Calculated properties

Task: estimate the rev-vdW-DF2 result for the band of the Si-H stretch of SiH bonded to three Ru (one mode per cell) at the reacting site before the step SiH2* → SiH* + H* (earlier: SiH4 dissociates at its bond to H, then the fragment gives H to the face) on bare ruthenium (0001) substrate (lateral cell size 1.0 nm²) (remark: not checked against measurements; one H had left the Si atom beforehand, which the equation doesn't show).
Answer: infrared intensity per cell for polarization perpendicular to the surface 39 km/mol

Q: What does harmonic transition-state theory on RPBE//rev-vdW-DF2 give for the reaction SiH3N(CH3)2* → N(CH3)2* + SiH3* on Si-terminated tetragonal WSi2(112) precovered with 14.5 F per nm² (1.24 nm² cell) (remark: the surface itself rearranges; the layer rearranges into a higher form than its reference, and a lower one may exist; the layer has a lower arrangement that the search missed; the barrier may be too high, as the path starts above the reactants' lowest state; may include a further rebuilding of the surface; may be too fast, as any rise to the separated fragments isn't counted; the reactant is unbound in this method, so this means little)?
A: The log₁₀ of the forward rate constant k_f (s⁻¹) at 200 °C is -17.6, the log₁₀ of the forward rate constant k_f (s⁻¹) at 300 °C is -12.1 and the log₁₀ of the forward rate constant k_f (s⁻¹) at 400 °C is -8.3.

Q: What does PBEsol on HSE06 geometries give for the O–Si complex (OAs–SiGa) in zinc-blende GaAs in F-43m (charge +1, spin 1/2, about C1 symmetry, nucleus: Ga with 4 As at 2.45 to 2.46 Å, 4.08 Å from the atom with the most spin) (remark: this charge is never the stable one)?
A: The ∫(ρ↑ − ρ↓) dV over the atom's Voronoi cell is 0.022 electrons.

Q: What does transition-state theory with Eckart tunneling on PBE0-D3(BJ)//ωB97X-D3(BJ) give for the gas-phase ligand exchange SiH(CH2CH3)2(CH3) + Zn(C2H5)2 → SiH(CH2CH3)3 + Zn(C2H5)(CH3) (remark: not checked against measurements)?
A: The log₁₀ of the second-order rate constant (cm³ molecule⁻¹ s⁻¹) in the infinite-pressure limit at 100 °C is -41.6, the log₁₀ of the second-order rate constant (cm³ molecule⁻¹ s⁻¹) in the infinite-pressure limit at 200 °C is -36.4, the log₁₀ of the second-order rate constant (cm³ molecule⁻¹ s⁻¹) in the infinite-pressure limit at 300 °C is -33.0 and the log₁₀ of the second-order rate constant (cm³ molecule⁻¹ s⁻¹) in the infinite-pressure limit at 400 °C is -30.5.

Task: estimate the r2SCAN+rVV10 result for the band of the O-H stretch of hydrogen-bonded OH bonded to two Hf (the higher in wavenumber of 2 such; one mode per cell) at the reacting site after the step O-H* + MoO2Cl2 → O-MoO2Cl* + HCl on amorphous HfO2 slab bearing 6.7 OH per square nanometer of surface (lateral cell size 1.2 nm²) (remark: one small patch, and a learned potential made the glass; the product may have lower forms).
Answer: d_avg of the bonds involved in the stretching mode 0.970 Å, longitudinal Cartesian force constant between the bonded atoms 45.5 eV/Å² and H···O hydrogen-bond length 2.15 Å

Q: What does RPBE give for W Σ7 (321)[-111] symmetric tilt GB (bcc) containing N (one solute per 0.94 nm² of boundary area) (remark: only its sign in r2SCAN was checked against measurements)?
A: The Rice-Wang change in cleavage work per impurity atom (negative when embrittling), impurity at its minimum-energy site on either cleaved surface is -1.29 eV.

Task: estimate the r2SCAN result for interstitial Zn diffusion in zinc-blende GaP (path: the lowest for long-range travel, charge +2) (remark: not checked against measurements).
Answer: migration energy barrier 0.63 eV, volume of migration, defined as +∂E_m/∂p -0.6 Å^3, strain derivative of the migration barrier for biaxial strain in the (001) plane (tensile positive) 4 meV/%, lower limit over orientations of the slope of hopping barrier versus tensile strain, uniaxial loading along [110] -6 meV/% and upper limit over orientations of the slope of hopping barrier versus tensile strain, uniaxial loading along [110] 10 meV/%

Task: estimate the rev-vdW-DF2 with spin-orbit coupling result for a bilayer of GaSe-type GaInS2 (S-Ga-In-S from the bottom) on GaSe-type GaInS2 (S-In-Ga-S from the bottom) in AbbA CbbC stacking (stacking listed bottom to top, anions in uppercase) (remark: not checked against measurements).
Answer: vacuum-aligned VBM (top-side vacuum, at fractional distance 0.17 from Γ to M) -6.419 eV, fraction of the VBM state localized on layer 1 from the bottom 50 %, fraction of the VBM state localized on layer 2 from the bottom 50 %, CBM at Γ vs. vacuum (top surface) -5.027 eV, fraction of the CBM probability density in layer 1 from the bottom 50 % and fraction of the CBM probability density in layer 2 from the bottom 50 %